crystal; space group; case; method; remark; result
ZrSi2; Cmcm; Na on Zr's site; DFT (r2SCAN); -; "Bader charge of Na 0.79 e; magnetic moment of Na 0 μB; relaxation volume 3.3 Å³; shortest Na-Si distance 2.72 Å"
TiAlN2; I41/amd; added Na atom, an ordered alloy, having taken the site of one Al, which it pushed off; DFT (r2SCAN); -; "Bader charge of Na 0.78 e; magnetic moment of Na 0 μB; relaxation volume 21.4 Å³; shortest Na-N distance 2.03 Å; shortest Na-Al distance 2.07 Å; shortest Na-Ti distance 2.63 Å"
added Na atom in a-GeSe; -; defect charge +1, energetically preferred site of each cell, arithmetic mean over cells; DFT (r2SCAN); a learned potential made the glass; "Bader charge of Na 0.85 e; net spin moment 0.0 μB"